| crystal | case | method | remark | mean energy of the minority-spin Nb d level in the conduction band (above the valence band edge) [eV] | bottom of the minority-spin Nb d level in the conduction band (above the valence band edge) [eV] | top of the minority-spin Nb d level in the conduction band (above the valence band edge) [eV] | occupancy of the minority-spin Nb d resonance in the conduction band [%] | share on Nb of the minority-spin Nb d level in the conduction band [%] |
|---|---|---|---|---|---|---|---|---|
| Nb-doped In2O3 (Ia-3, 6.25% of In sites substituted, 1.9×10²¹ cm⁻³) | periodically repeated neutral dopants, site with 6 O neighbors and point symmetry 2, r2SCAN lattice constants of the pristine host, no SOC | r2SCAN | not checked against measurements; another form is close in energy, and other methods may prefer it | 4.80 | 4.11 | 5.55 | 0.0 | 54 |
| InGaZnO4 (R3m) with Nb on 11.1% of the In sites (1.4×10²¹ cm⁻³) | crystal with Ga and Zn in separate layers, periodic array of neutral dopants, at the undoped r2SCAN lattice, site symmetry m, no spin-orbit coupling | TASK on r2SCAN geometries | not checked against measurements; another form is close in energy, and other methods may prefer it; dopant states pin the Fermi level, so the carrier count is an estimate | 4.93 | 4.45 | 5.61 | 0.0 | 62 |
| niobium-doped SnO2 (space group P42/mnm) with 6.25% of the tin substituted (1.7×10²¹ dopant atoms/cm³) | periodically repeated neutral dopants, lattice constants fixed at the undoped r2SCAN values, no SOC | TASK on r2SCAN geometries | not checked against measurements; dopant states pin the Fermi level, so the carrier count is an estimate | 5.35 | 4.91 | 5.87 | 0.0 | 64 |
| β-Ga2O3 (C2/m) with Nb on 4.17% of the Ga sites (1.6×10²¹ cm⁻³) | periodic array of neutral dopants, site beside 6 O, at the undoped r2SCAN lattice, site symmetry m, no spin-orbit coupling | TASK on r2SCAN geometries | not checked against measurements; dopant states pin the Fermi level, so the carrier count is an estimate | 6.84 | 6.44 | 7.23 | 0.0 | 60 |